Compound  Space group  System  Method  Remark  Result
TaMo3Se8  P-6m2  Te substituting for Se (site 4 of 4), 1 in 24  r2SCAN+D3(BJ)  -  substitutional energy 0.7 eV
tetragonal intermetallic CoPd3  I4/mmm, tetragonal  (100)-oriented surface, 3.8 Å thick  HSE06  doubtful: it includes the strain energy of another functional's geometry  surface energy σ 1.3 J/m²
KFeAgF6  C2  neutral F vacancy (site 1 of 3), 27-atom cell, from the pure elements  r2SCAN  -  defect formation enthalpy ΔHf 2.3 eV
tetragonal intermetallic WPd3Cu2  P4/mmm, tetragonal  Cr_W, substitution level 1/4  r2SCAN  -  unit cell dimension a 2.775 Å; unit cell dimension c 10.73 Å; average bond length at the dopant site (12 nearest neighbors) 2.738 Å; relative change in volume per atom -0.471 %